DFT results

VNi2Ga in P4/mmm, #123
functional: MS0
average DOS within approximately ±0.2 eV of the Fermi level: 0.910 states/eV per atom
avg. Fermi velocity vF: 3.116 10⁵ m/s

Mg2Cd4TeSSe4 in C2/m
functional: SevenNet-l3i5 (machine-learned potential)
softest optical mode frequency at q = 0 (negative if unstable): 33.85 cm⁻¹

GaAl3P3Sb in Amm2, #38
functional: r²SCAN
harmonic mean of the directional hole effective masses: 0.216 mₑ

LaInS3 in Pnma
functional: PBEsol
V/N: 23 Å³ per atom

scandium(III) selenide in C2/m, #12
functional: r2SCAN0
calculated lowest direct bandgap: 3.116 eV
lab value: Sc2Se3 (Fddd): band gap 2.13 eV

VRh in P2/m, #10
functional: RPA@r2SCAN
enthalpy of formation: -0.4 eV atom⁻¹

Cd4Hg2S3Te2Se in Cm, #8
functional: r²SCAN
mass density: 6.064 g/cm³
mean nearest-neighbour (NN) spacing: 2.601 Å
unit-cell parameter a: 22.55 Å
b lattice parameter: 4.364 Å
length of lattice vector c: 7.132 Å
conventional-cell β: 90.03 degrees

BaPb3O4 in I4mm, -0.75% uniaxial strain along [100]
functional: PBEsol
remark: without LO-TO splitting
top zone-centre optical mode: 454 cm⁻¹

Zn3CdSb8 in P1, #1
functional: HSE06
enthalpy of formation: -0.1 eV atom⁻¹

Hg2Zn4TeSSe4 in C2, #5, +2.4% shear strain between [100] and [010]
functional: PET-MAD-S 1.6 (machine-learned potential)
softest optical mode frequency at q = 0 (negative if unstable): 26.62 cm⁻¹

cubic Hf3N4 in I-43d, -3% uniaxial strain along [110]
functional: PET-OMAD-S (machine-learned potential)
E(ε) − E(0): 12.18 meV atom⁻¹
stress along the uniaxial loading direction (positive for tension): -12.82 GPa

HfTeH2 in I4mm, #107
functional: r2SCANh
calculated lowest direct bandgap: 2.749 eV